First-principles data

O adsorbed on monolayer Pd on Ru(0001) after exposure to 1 L of O2 at 450 K was studied in BEEF-vdW (VASP), where its E_ads of the last O atoms equals -0.62 eV and its average O adsorption energy equals -0.61 eV.
O hopping along O-Ge(for Si⁴⁺)-O in amorphous SiO2, model E (around 14: Si-O-Si 117° and 120°) at -5.0% strain was studied in r²SCAN (VASP, on a learned potential's structure, spin orbit: False), where its migration energy barrier equals 0.94 eV.
the pathway for AlI insertion into the H3CH2Si-OH bond was studied in CCSD(T) at the basis limit, where its ΔE‡ for insertion equals 47.55 kJ mol⁻¹ and its reaction energy ΔE equals -110.87 kJ mol⁻¹.
As_Si at the a-Ti0.50Si0.50/Si interface (wide sample 1, layer 2, site 7, nearest neighbors: 2 Ti, 4 Si) was studied in r²SCAN (our DFT code, unrelaxed), where its E_seg (bulk → site) equals -0.41 eV and its change in electron barrier height (ΔΦ_B,n) equals -0.083 eV.
Within BEEF-vdW (Quantum ESPRESSO, free layers: 2, k points: 12, layers: 4), O2 on Al(111), with oxygen at 3/8 ML, beside the pair is found to have an O2 dissociation activation energy E_a of 0.00 eV, a dissociative adsorption energy of O2 of -9.78 eV and a work function before O2 adsorption of 4.26 eV.
Within LDA (SIESTA, on a learned potential's structure, single-ζ, transmission mesh ang: 130), a Σ17(530) grain boundary in Cu, second form is found to have a grain boundary specific resistivity of 0.206 fΩ m².
Within r²SCAN (VASP, relaxed, k points: 4, spin orbit: False), substitutional Sb on Si site 3 of plane 4, with 4 Si nearest neighbors, in sample 7 of an amorphous Ti0.50Si0.50 contact to Si is found to have an E_seg (bulk → site) of -0.38 eV, a change in electron barrier height (ΔΦ_B,n) of -0.550 eV and a volume increase due to the dopant of 7.08 Å³.
Within r²SCAN (VASP, hop ceiling: 0.3), oxygen adsorbed on Ni(111) after dosing 106 L O2 at 400 K is found to have an E_ads of the last O atoms of -1.40 eV and an average O adsorption energy of -2.18 eV.
Within a tunnelling model on HSE06+SOC, Sb substituting for Si in atomic layer 1 of the interface between amorphous Co0.50Si0.50 and Si (site 3, coordinated by 4 Co and 2 Si, sample 2) is found to have a log₁₀ of the contact resistance-area product in Ω·cm² of -8.87.
As for Si in plane 2 (site 1, with 3 Ge and 1 Si as neighbours) at a contact of amorphous Ni0.50(Si,Ge)0.50 on Si0.5Ge0.5, sample 4 was studied in r2SCAN, where its volume increase due to the dopant equals 2.70 Å³, its residual energy E_res after removing the dopant equals 0.0059 eV and its magnitude of the irreversible volume change left after dopant removal equals 0.37 Å³.
H2(H3C)Si-OH was studied in ωB97M-V (PySCF), where its energy change on reaction with one fluorine atom equals -1.194 eV.
oxygen adsorbed on V(110) after dosing 300 L O2 at 600 K was studied in kinetic Monte Carlo on the mean of r²SCAN and BEEF-vdW (remark: a bulk oxide is more stable), where its coverage of adsorbed oxygen equals 1 ML.
Within r²SCAN (our DFT code, on a learned potential's structure, mesh ang: 32), a (20-23) grain boundary in ruthenium with oxygen occupying interstitial position 3 is found to have a ΔE_seg per defect of -1.01 eV.
a (10-14) grain boundary in Ru with its roomy atom taken out was studied in LDA (CP2K, on a learned potential's structure, grid ry: 600, mesh ang: 28, transmission mesh ang: 130), where its grain boundary specific resistivity equals 0.656 fΩ m².
CO2 leaving F(H3SiO)2Si-OCOF was studied in MP2 (Psi4, basis: jun-cc-pV(Q+d)Z), where its energy of products relative to reactants equals -1.125 eV.
Within HSE06 (VASP, unrelaxed), P_Si at the a-Ti0.50Si0.50/Si interface (wide sample 4, layer 1, site 6, nearest neighbors: 4 Ti, 3 Si) is found to have an E_seg (bulk → site) of -0.79 eV and a change in electron barrier height (ΔΦ_B,n) of -0.033 eV.
Within CCSD(T) at the basis limit, the insertion of GaH into H3Si-NH2 is found to have an E_bind of the complex of 30.85 kJ mol⁻¹, a ΔE‡ for insertion of 70.41 kJ mol⁻¹ and a reaction energy ΔE of -82.77 kJ mol⁻¹.
Within HSE06 (our DFT code, free layers: 2, k points: 12, layers: 4), oxygen on Rh(111) at +1.5% strain is found to have an O chemisorption energy at 1/4 ML of -1.88 eV and a ΔΦ at 1/4 ML of 0.81 eV.
Within HSE06, the oxygen jump along the Si(IV)–O–Si(IV) linkage in a-SiO2 model A (across no. 2, θ(Si–O–Si) = 123°) is found to have a migration energy barrier of 1.06 eV.
B substituting for Si in atomic layer 1 of the interface between amorphous Ti0.50Si0.50 and Si (site 3, coordinated by 4 Ti and 2 Si, sample 14) was studied in r²SCAN (VASP, unrelaxed, k points: 2), where its E_seg (bulk → site) equals -0.16 eV and its change in electron barrier height (ΔΦ_B,n) equals 0.05 eV.
the Ir Σ17(223) GB with H_i (site 2) + C_i (site 3) + N_Ir (loose site) + P_Ir (tight site) was studied in LDA (VASP, on a learned potential's structure, mesh ang: 21), where its ΔE_seg per defect equals -1.02 eV.
atomic oxygen on the Sc monolayer supported on Zr(0001) was studied in the mean of r²SCAN and BEEF-vdW (remark: may be unconverged), where its ΔΦ at 1/4 ML equals -0.18 eV.
Within PET-MAD (a learned potential), a (11-23) grain boundary in Ru with C in hole 2 and its roomy atom taken out and O for its tight atom is found to have a ΔE_seg per defect of -1.03 eV, a grain boundary excess energy of 1.14 J m⁻² and a volume expansion per unit boundary area of 1.05 Å.
Within HSE06+SOC, B for Si in plane 3 (site 1, with 4 Si as neighbours) at a contact of amorphous Ni0.50Si0.50 on Si, sample 4 is found to have an E_seg (bulk → site) of -0.26 eV and a change in electron barrier height (ΔΦ_B,n) of 0.573 eV.
the phosphorus atom moving along Si(II)-NH-Si(IV), where NH takes the place of O, at a rough interface between (001)-oriented silicon and SiO2 (across no. 6, Si-O-Si angle of 132 degrees) was studied in HSE06 (VASP, on a learned potential's structure, mesh: 2), where its migration energy barrier equals 1.54 eV.
a (10-11) grain boundary in ruthenium with sulfur replacing the host atom at the compressed site was studied in LDA (Quantum ESPRESSO, on a learned potential's structure, grain ang: 13.5, mesh ang: 42, relaxed ang: 9), where its ΔE_seg per defect equals -1.37 eV.
O on W–Mo–W(110) under +1% strain was studied in RPA (VASP, free layers: 2, k points: 12, layers: 4), where its differential O adsorption energy from 1/2 to 1 ML equals -3.68 eV.
O adsorbed on monolayer Rh on Pt(111) after exposure to 30 L of O2 at 400 K was studied in kinetic Monte Carlo on PET-MAD (a learned potential), where its coverage of adsorbed oxygen equals 0.76 ML.
oxygen on the (0001) face of cobalt subjected to -4.5% strain was studied in RPA (GPAW), where its O chemisorption energy at 1/4 ML equals -2.73 eV and its differential E_ad of O (θ from 1/4 to 1/2 ML) equals -0.69 eV.
Within CCSD(T) (PySCF, basis: cc-pV(T+d)Z), the pathway for AlCl insertion into the H3C-SiH3 bond is found to have a reaction energy ΔE of -63.93 kJ mol⁻¹.
Within HSE06 (VASP, on relaxed structures, arrangements: 3, hybrid on mesh: True), Si migration along Si³⁺–O–C (C replacing Si⁴⁺) at the Si(110)/SiO2 interface under +4.0% strain (model D, crossing 32, ∠Si–O–Si = 178°) is found to have an E_form vs. the atom in crystalline Si of 2.49 eV.
Within a tunnelling model on HSE06+SOC, sulfur incorporated in the film on the germanium site surrounded by 2 nickel and 3 germanium atoms (site 2) in sample 3 of germanium contacted with amorphous Ni0.50Ge0.50 is found to have a log₁₀ of the contact resistance-area product in Ω·cm² of -9.15.